{"formula": "gas-phase reaction Mo(NEt2)4 → MoH(NEt2)3 + EtN=CHMe", "xc": "ωB97M(2)//PBE0-D3(BJ)", "remark": "not checked against measurements; a ground state's spin is unsure", "reaction enthalpy at 298 K [kJ/mol]": 170.0}
{"formula": "the gas-phase reaction Al(OtBu)3 + H2O → Al(OH)(OtBu)2 + tBuOH", "xc": "PBE0-D3(BJ)", "remark": "not checked against measurements", "reaction enthalpy at 298 K [kJ/mol]": 4.2, "reaction entropy at 298 K and 1 bar [J/(mol K)]": 43}
{"formula": "gas-phase reaction Si(CH3)3(NHSi(CH3)3) + Si(OH)(OSiH3)3 → Si(OH)(CH3)3 + Si(CH3)3(NHSi(OSiH3)3)", "case": "second reactant: a molecular model of a lone silanol; surface modeled: silica", "xc": "ωB97M-V//ωB97X-D3(BJ)", "remark": "not checked against measurements", "reaction enthalpy at 298 K [kJ/mol]": -10.0, "Gibbs energy of reaction at 100 °C and 1 bar [kJ/mol]": -4.8, "Gibbs energy of reaction at 200 °C and 1 bar [kJ/mol]": -3.6, "Gibbs energy of reaction at 300 °C and 1 bar [kJ/mol]": -2.3, "Gibbs energy of reaction at 400 °C and 1 bar [kJ/mol]": -1.1}
{"formula": "the gas-phase reaction Mo(OtBu)6 + NH3 → Mo(NH2)(OtBu)5 + tBuOH", "xc": "PBE0-D3(BJ)", "remark": "not checked against measurements", "reaction enthalpy at 298 K [kJ/mol]": 37.4, "reaction entropy at 298 K and 1 bar [J/(mol K)]": 42}
{"formula": "gas-phase reaction WEt6 + H2O → WEt5(OH) + C2H6", "xc": "r2SCAN-D4//PBE0-D3(BJ)", "remark": "not checked against measurements", "reaction enthalpy at 298 K [kJ/mol]": -153.0}
{"formula": "gas-phase reaction In(iBu)Cl2 → InHCl2 + Me2C=CH2", "xc": "PBE0-D3(BJ)", "remark": "not checked against measurements", "reaction enthalpy at 298 K [kJ/mol]": 111.2, "reaction entropy at 298 K and 1 bar [J/(mol K)]": 167}
{"formula": "gas-phase reaction Ru(C2H5)Cp(CO) + HOSiH2OSiH2OH → RuH(OSiH2OSiH2OH)(C2H5)Cp(CO)", "case": "second reactant: a molecular model of a pair of neighbouring silanols; surface modeled: silica", "xc": "r2SCAN-D4//ωB97X-D3(BJ)", "remark": "not checked against measurements; a species has a lower, rearranged form", "reaction enthalpy at 298 K [kJ/mol]": 2.5}
{"formula": "the gas-phase reaction SbH2(tBu) → SbH + isobutane", "xc": "r2SCAN-D4//PBE0-D3(BJ)", "remark": "not checked against measurements", "reaction enthalpy at 298 K [kJ/mol]": 59.3}
{"formula": "protonolysis reaction HfI₄(g) + HCl(g) → HfClI₃(g) + HI(g)", "xc": "PW6B95-D3(BJ)//ωB97X-D3(BJ)", "remark": "the same calculation in ωB97M-V missed its lab check on transition metals' reaction enthalpies", "reaction enthalpy at 298 K [kJ/mol]": -12.7}
{"formula": "the gas-phase reaction Ba(NEt2)2 → Ba(NHEt)(NEt2) + C2H4", "xc": "CCSD(T)//PBE0-D3(BJ)", "remark": "not checked against measurements", "reaction enthalpy at 298 K [kJ/mol]": 77.4}
{"formula": "the gas-phase reaction HCOOH → H2O + CO", "xc": "rev-vdW-DF2//PBE0-D3(BJ)", "remark": "not checked against measurements", "reaction enthalpy at 298 K [kJ/mol]": 63.7}
{"formula": "gas-phase reaction Sr(NEt2)2 → Sr(NHEt)(NEt2) + C2H4", "xc": "PBE0-D3(BJ)", "remark": "not checked against measurements", "reaction enthalpy at 298 K [kJ/mol]": 99.1, "reaction entropy at 298 K and 1 bar [J/(mol K)]": 155}